Crystal & Space group & Theory & Result \\
\hline
CaScSb & I4/mmm, #139 & r2SCAN+rVV10 & states at the Fermi level per eV per atom of its element (Ca 3d) 0.31; states at the Fermi level per eV per atom of its element (Sc 3d) 0.92; states at the Fermi level per eV per atom of its element (Sb 5s) 0.004; states at the Fermi level per eV per atom of its element (Sb 5p) 0.059 \\
MoGaAl$_{4}$ & Cmc2$_{1}$, #36 & r2SCAN & states at the Fermi level per eV per atom of its element (Mo 4d) 0.59; states at the Fermi level per eV per atom of its element (Ga 4s) 0.031; states at the Fermi level per eV per atom of its element (Ga 4p) 0.11; states at the Fermi level per eV per atom of its element (Al 3p) 0.15 \\
Li4Cd2Sn & R-3m & r2SCAN & states at the Fermi level per eV per atom of its element (Cd 4d) 0.004; states at the Fermi level per eV per atom of its element (Sn 5s) 0.010; states at the Fermi level per eV per atom of its element (Sn 5p) 0.57 \\
Rb$_{3}$Ag$_{2}$CaBr$_{9}$ & P$\bar{3}$m1, #164 & r2SCAN+rVV10 & states at the Fermi level per eV per atom of its element (Ag 4d) 0.56; states at the Fermi level per eV per atom of its element (Ca 3d) 0.077; states at the Fermi level per eV per atom of its element (Br 4p) 0.29 \\
NbMo$_{14}$Al & Cmmm, #65 & r2SCAN & states at the Fermi level per eV per atom of its element (Nb 4d) 0.34; states at the Fermi level per eV per atom of its element (Mo 4d) 0.59; states at the Fermi level per eV per atom of its element (Al 3p) 0.19 \\
Fr2KAm2Si4O14 & Cmmm & r2SCAN & states at the Fermi level per eV per atom of its element (Am 6d) 0.004; states at the Fermi level per eV per atom of its element (Am 5f) 0.27; states at the Fermi level per eV per atom of its element (Si 3p) 0.001; states at the Fermi level per eV per atom of its element (O 2p) 0.012 \\
La7PS5 & Cmcm & r2SCAN+rVV10 & states at the Fermi level per eV per atom of its element (La 5d) 0.66; states at the Fermi level per eV per atom of its element (La 4f) 0.12; states at the Fermi level per eV per atom of its element (P 3p) 0.069; states at the Fermi level per eV per atom of its element (S 3p) 0.046 \\
cobalt(II) phosphide & P$\bar{4}$m2, #115 & r2SCAN & states at the Fermi level per eV per atom of its element (Co 3d) 0.90; states at the Fermi level per eV per atom of its element (P 3p) 0.19 \\
Ni$_{2}$ZnGa$_{2}$ & P$\bar{3}$m1, #164 & r2SCAN & states at the Fermi level per eV per atom of its element (Ni 3d) 0.44; states at the Fermi level per eV per atom of its element (Zn 3d) 0.017; states at the Fermi level per eV per atom of its element (Ga 4s) 0.048; states at the Fermi level per eV per atom of its element (Ga 4p) 0.29 \\
LaIrZnGe$_{2}$ & I$\bar{4}$m2, #119 & r2SCAN & states at the Fermi level per eV per atom of its element (La 5d) 0.62; states at the Fermi level per eV per atom of its element (La 4f) 0.073; states at the Fermi level per eV per atom of its element (Ir 5d) 0.88; states at the Fermi level per eV per atom of its element (Zn 3d) 0.021; states at the Fermi level per eV per atom of its element (Ge 4s) 0.031; states at the Fermi level per eV per atom of its element (Ge 4p) 0.28 \\
La$_{4}$CoSnBi & Cmcm, #63 & r2SCAN & states at the Fermi level per eV per atom of its element (Bi 6p) 0.051 \\
V3Mn2Ru & P4/mmm & r2SCAN & states at the Fermi level per eV per atom of its element (V 3d) 0.66; states at the Fermi level per eV per atom of its element (Mn 3d) 0.33; states at the Fermi level per eV per atom of its element (Ru 4d) 0.58 \\
TlMn$_{3}$S$_{5}$ & P$\bar{1}$, #2 & r2SCAN & states at the Fermi level per eV per atom of its element (Tl 6s) 0.011; states at the Fermi level per eV per atom of its element (Tl 6p) 0.045; states at the Fermi level per eV per atom of its element (Mn 3d) 0.13; states at the Fermi level per eV per atom of its element (S 3p) 0.12 \\
Zn$_{5}$Ga$_{2}$Al$_{12}$ & Immm, #71 & r2SCAN & states at the Fermi level per eV per atom of its element (Zn 3d) 0.017; states at the Fermi level per eV per atom of its element (Ga 4s) 0.11; states at the Fermi level per eV per atom of its element (Ga 4p) 0.29; states at the Fermi level per eV per atom of its element (Al 3p) 0.26 \\
VO$_{2}$Te & C2/m, #12 & r2SCAN+U & states at the Fermi level per eV per atom of its element (V 3d) 0.51; states at the Fermi level per eV per atom of its element (O 2p) 0.055; states at the Fermi level per eV per atom of its element (Te 5s) 0.023; states at the Fermi level per eV per atom of its element (Te 5p) 0.54 \\
CrPdPt$_{3}$ & C2/m, #12 & r2SCAN & states at the Fermi level per eV per atom of its element (Cr 3d) 0.90; states at the Fermi level per eV per atom of its element (Pd 4d) 0.77; states at the Fermi level per eV per atom of its element (Pt 5d) 0.81 \\